First-principles data

compound	symmetry	method	V/N [A^3/atom]
Nb3Mn8Ga	R3m	r2SCAN	14.3
AlOsO4	I41md	r2SCAN	9.9